Calculated properties

Sc$_2$GeTe in R$\bar{3}$m, no. 166 was studied in DFT-LDA, where its density of states within about 0.4 eV of the Fermi level equals 0.252 states/eV per atom.

Within HISS, a neutral yttrium antisite on the tin site (Y$_{\mathrm{Sn}}$) in Y$_6$CoSn$_2$ in P31m, no. 157 (simulation box of 27 atoms) is found to have a density of states within about 0.4 eV of the Fermi level of 0.754 states/eV per atom.

A neutral O interstitial in CaMg14Zr in P4/mmm (32-atom cell) was studied in HSE06 hybrid DFT, where its density of states within about 0.4 eV of the Fermi level equals 0.465 states/eV per atom.

Within DFT (PBEsol), a zinc-for-platinum substitution (Zn$_{\mathrm{Pt}}$) (4-fold site) in diplatinum silicide in P31m, no. 157 (on 1 of 18 sublattice sites) is found to have a density of states within about 0.4 eV of the Fermi level of 0.138 states/eV per atom.

Within r²SCAN+D4, a neutral zinc antisite on the copper site (Zn$_{\mathrm{Cu}}$) in Mg$_2$Cu$_3$Zn in P6$_3$/mmc, no. 194 (simulation box of 36 atoms) is found to have a density of states within about 0.4 eV of the Fermi level of 0.317 states/eV per atom.

Within DFT (PBEsol), Ca$_4$Zn$_3$In in I4/mmm, no. 139 (remark: doubtful) is found to have a density of states within about 0.4 eV of the Fermi level of 0.643 states/eV per atom.

TaNi in P4/nmm, no. 129 was studied in r²SCAN+SOC, where its density of states within about 0.4 eV of the Fermi level equals 0.513 states/eV per atom.

Within OFR2, HfNbNiSi$_2$ in C2/m, no. 12 is found to have a density of states within about 0.4 eV of the Fermi level of 0.503 states/eV per atom.

Ta$_5$NbW$_3$Ru$_3$ in Pm, no. 6 was studied in DFT (PBEsol) (remark: doubtful: the average over energy may be far from the value at the Fermi level itself, and can even change the other way), where its density of states within about 0.4 eV of the Fermi level equals 0.485 states/eV per atom.

Within HISS, a palladium-for-platinum substitution (Pd$_{\mathrm{Pt}}$) (4-fold site) in Ca$_2$TiPt$_3$Si$_4$ in C222, no. 21 (on 1 of 9 sublattice sites) is found to have a density of states within about 0.4 eV of the Fermi level of 0.346 states/eV per atom.

Within r2SCAN meta-GGA, beryllium at a substitutional site (Be$_{\mathrm{Cu}}$) in fcc copper (doped with 1.85% beryllium) is found to have a density of states within about 0.4 eV of the Fermi level of 0.284 states/eV per atom.

Nb$_2$CoIr in Pmn2$_1$, no. 31 was studied in TASK, where its density of states within about 0.4 eV of the Fermi level equals 0.639 states/eV per atom.

Within DFT (PBEsol), Co$_7$IrGe$_8$ in R3, no. 146 is found to have a density of states within about 0.4 eV of the Fermi level of 0.593 states/eV per atom and an energy of mixing from CoGe and IrGe in the P213 structure of 4.061 meV/atom.

Within r²SCAN-L, ZrNbSi2As2 in P4mm is found to have a density of states within about 0.4 eV of the Fermi level of 0.281 states/eV per atom.

Within r2SCAN meta-GGA, a silicon-for-germanium substitution (Si$_{\mathrm{Ge}}$) in La$_2$Ni$_4$GeP$_3$ in P$\bar{4}$m2, no. 115 (on 1 of 4 sublattice sites) is found to have a density of states within about 0.4 eV of the Fermi level of 0.518 states/eV per atom.

Neutral boron in an interstitial position (B$_{\mathrm{i}}$) in SrPd$_4$Si$_2$ in P4$_2$/mnm, no. 136 (simulation box of 28 atoms) was studied in vdW-DF3-opt1, where its density of states within about 0.4 eV of the Fermi level equals 0.447 states/eV per atom.

Within BEEF-vdW, Mn2PdPtTe8 in C2/m is found to have a density of states within about 0.4 eV of the Fermi level of 0.556 states/eV per atom, a spin polarisation near the Fermi level of -23.95 % and a largest spin moment on one atom of 2.711 μB.

An indium-for-palladium substitution (In$_{\mathrm{Pd}}$) (next to 4 Cu, 7 Pd and 3 Ti) in TiPd$_7$Cu$_4$ in P$\bar{3}$m1, no. 164 (doped with 3.57% indium) was studied in HSE06 hybrid DFT, where its density of states within about 0.4 eV of the Fermi level equals 0.340 states/eV per atom.

A neutral palladium antisite on the copper site (Pd$_{\mathrm{Cu}}$) (site 2 of 2) in YPd$_6$Cu$_6$ in C2/m, no. 12 (simulation box of 26 atoms) was studied in HSE06 hybrid DFT, where its density of states within about 0.4 eV of the Fermi level equals 0.215 states/eV per atom.

A neutral vacancy on the sulfur sublattice (V$_{\mathrm{S}}$) in Cu$_2$STe in I$\bar{4}$2d, no. 122 (simulation box of 32 atoms) was studied in r2SCAN meta-GGA, where its density of states within about 0.4 eV of the Fermi level equals 0.620 states/eV per atom.

Sc$_5$CuZn$_4$ in P4/mmm, no. 123 was studied in r2SCAN meta-GGA, where its density of states within about 0.4 eV of the Fermi level equals 0.739 states/eV per atom.

A neutral vacancy on the copper sublattice (V$_{\mathrm{Cu}}$) (site 2 of 3) in AuCu$_5$ in Cmmm, no. 65 (simulation box of 36 atoms) was studied in r²SCAN+SOC, where its density of states within about 0.4 eV of the Fermi level equals 0.286 states/eV per atom.

Within WC, TiMo3 in Immm is found to have a density of states within about 0.4 eV of the Fermi level of 0.710 states/eV per atom.

Within rev-vdW-DF2, Sr$_3$RhIn$_3$Sn$_2$ in P31m, no. 157 (remark: doubtful: the average over energy may be far from the value at the Fermi level itself, and can even change the other way) is found to have a density of states within about 0.4 eV of the Fermi level of 0.539 states/eV per atom.